First-principles data

Compound; System; Theory; Bader charge of the reacting Cl atom at the transition state [e]
Re(0001) with 5.7 Cl/nm² on the terrace; etch step *ReCl2 + *Cl → ReCl3(g) (the Re is an adatom, and takes Cl from the terrace), 1.05 nm² surface cell; r²SCAN+rVV10; -0.57